[optB88-vdW//rev-vdW-DF2] Ru(acac)2(CO)2 adsorbed on Al-terminated RuAl(100), acac: acetylacetonate (remark: the same calculation in rev-vdW-DF2 missed its lab check on binding energies): ΔG_ads (harmonic approximation, 200 °C, 10 Pa) = -3.28 eV, ΔG_ads (harmonic approximation, 300 °C, 10 Pa) = -2.94 eV, ΔG_ads (harmonic approximation, 400 °C, 10 Pa) = -2.60 eV
[r2SCAN+rVV10//rev-vdW-DF2] Co(acac)3 adsorbed on Co/Si-terminated CoSi2(110), acac: acetylacetonate (remark: the same calculation in rev-vdW-DF2 missed its lab check on binding energies): ΔG_ads (harmonic approximation, 200 °C, 10 Pa) = -0.74 eV, ΔG_ads (harmonic approximation, 300 °C, 10 Pa) = -0.35 eV, ΔG_ads (harmonic approximation, 400 °C, 10 Pa) = 0.04 eV
[optB88-vdW//rev-vdW-DF2] CF2C(OH)CHC(CF3)OH adsorbed on η2-CuAl(001) terminated by Al and Cu (axes b < c < a) (remark: the same calculation in rev-vdW-DF2 missed its lab check on binding energies): ΔG_ads (harmonic approximation, 200 °C, 10 Pa) = -1.08 eV, ΔG_ads (harmonic approximation, 300 °C, 10 Pa) = -0.76 eV, ΔG_ads (harmonic approximation, 400 °C, 10 Pa) = -0.43 eV
[rev-vdW-DF2] adsorbed CH3CH(CH3)CH3 on Al-terminated Ni2Al3(10-11) (remark: this method missed its lab check on binding energies): ΔG_ads (harmonic approximation, 200 °C, 10 Pa) = 0.69 eV, ΔG_ads (harmonic approximation, 300 °C, 10 Pa) = 0.90 eV, ΔG_ads (harmonic approximation, 400 °C, 10 Pa) = 1.12 eV
[r2SCAN+rVV10//rev-vdW-DF2] CO adsorbed on the Ir(100) surface (remark: the same calculation in rev-vdW-DF2 missed its lab check on binding energies): ΔG_ads (harmonic approximation, 200 °C, 10 Pa) = -1.33 eV, ΔG_ads (harmonic approximation, 300 °C, 10 Pa) = -1.11 eV, ΔG_ads (harmonic approximation, 400 °C, 10 Pa) = -0.88 eV
[RPBE//rev-vdW-DF2] adsorbed CH2CNH on Al-terminated NiAl(100) (remark: the same calculation in rev-vdW-DF2 missed its lab check on binding energies): ΔG_ads (harmonic approximation, 200 °C, 10 Pa) = -1.15 eV, ΔG_ads (harmonic approximation, 300 °C, 10 Pa) = -0.86 eV, ΔG_ads (harmonic approximation, 400 °C, 10 Pa) = -0.58 eV
[optB88-vdW//rev-vdW-DF2] surface-bound cyclo-C(CH3)CH2CH2CH2CH on Si-terminated, (210)-oriented HfSi (unit cell with b < c < a) (remark: the same calculation in rev-vdW-DF2 missed its lab check on binding energies): ΔG_ads (harmonic approximation, 200 °C, 10 Pa) = 0.28 eV, ΔG_ads (harmonic approximation, 300 °C, 10 Pa) = 0.53 eV, ΔG_ads (harmonic approximation, 400 °C, 10 Pa) = 0.79 eV
[optB88-vdW//rev-vdW-DF2] Rh(cod)Cp adsorbed on Rh(100), cod: 1,5-cyclooctadiene (remark: the same calculation in rev-vdW-DF2 missed its lab check on binding energies): ΔG_ads (harmonic approximation, 200 °C, 10 Pa) = -0.64 eV, ΔG_ads (harmonic approximation, 300 °C, 10 Pa) = -0.37 eV, ΔG_ads (harmonic approximation, 400 °C, 10 Pa) = -0.10 eV
[optB88-vdW//rev-vdW-DF2] N2 adsorbate on Al/Cu-terminated θ-phase CuAl2(101) (remark: the same calculation in rev-vdW-DF2 missed its lab check on binding energies): ΔG_ads (harmonic approximation, 200 °C, 10 Pa) = 0.74 eV, ΔG_ads (harmonic approximation, 300 °C, 10 Pa) = 0.90 eV, ΔG_ads (harmonic approximation, 400 °C, 10 Pa) = 1.07 eV
[rev-vdW-DF2] adsorbed SiI3CH3 on Si-terminated Mo5Si3(110) (remark: this method missed its lab check on binding energies): ΔG_ads (harmonic approximation, 200 °C, 10 Pa) = 0.51 eV, ΔG_ads (harmonic approximation, 300 °C, 10 Pa) = 0.78 eV, ΔG_ads (harmonic approximation, 400 °C, 10 Pa) = 1.05 eV
[RPBE//rev-vdW-DF2] cyclo[C(CH2)CHCHCHCH] adsorbed on Al-terminated D0₂₃-ZrAl3(110) (remark: the same calculation in rev-vdW-DF2 missed its lab check on binding energies): ΔG_ads (harmonic approximation, 200 °C, 10 Pa) = 0.29 eV, ΔG_ads (harmonic approximation, 300 °C, 10 Pa) = 0.55 eV, ΔG_ads (harmonic approximation, 400 °C, 10 Pa) = 0.80 eV